Calculated properties

Crystal; Symmetry; Case; Theory; Result
Hf2AlC MAX phase; P6_3/mmc; (0001) facet, sites: 1; RPA, on RPBE's structures; hydrogen adsorption energy in the random phase approximation -1.43 eV
intermetallic Pr2Pd3Al5; Ibam; (010) facet; RPA, on RPBE's structures; hydrogen adsorption energy in the random phase approximation -0.48 eV
Pd2PbBi; Cm; (001) surface; RPA, on RPBE's structures; "hydrogen adsorption energy in the random phase approximation -0.04 eV; ΔE_ads of CO at the RPA level -0.52 eV; RPA adsorption energy of H relative to that of CO 0.47 eV"
rocksalt HfC; Fm-3m; (100) facet, sites: 1; the study of adsorption in the RPA (on RPBE's orbitals and r2SCAN's structures); "hydrogen adsorption energy in the random phase approximation -0.39 eV; ΔE_ads of CH3 at the RPA level 0.45 eV; RPA adsorption energy of H relative to that of CH3 -0.85 eV"
LaPdSi3; I4mm; (001) surface, sites: 1; RPA, on RPBE's structures; hydrogen adsorption energy in the random phase approximation -0.36 eV
Cu3Au-type Pt3Sn; -; (111) facet; RPA, on RPBE's structures; "hydrogen adsorption energy in the random phase approximation -0.71 eV; ΔE_ads of CO at the RPA level -1.29 eV; RPA adsorption energy of H relative to that of CO 0.58 eV"
rocksalt HfN; Fm-3m; (100) facet, sites: 1; RPA, on RPBE's structures; hydrogen adsorption energy in the random phase approximation -0.51 eV